Calculated properties

crystal; space group; case; functional; remark; result
Ge2AlTaO6; -; Bi_Ge center in a sheet, 1 in every 6 substituted; LDA+U; doubtful; conduction band minimum below the vacuum level 3.49 eV
tetragonal beryllium copper bromide (BeCu2Br4); #121; (100) slab, thickness t = 8.4 Å; r2SCAN+SOC; -; computed bandgap 2.71 eV
Hf4NiGe; I422; -; HSE06; -; density of states within about 0.4 eV of the Fermi energy 0.770 states/eV per atom
Rb2NiAs2; Cmcm; (100) surface, 13.5 Å film; HISS; -; computed lowest direct band-gap energy E_dir 1.054 eV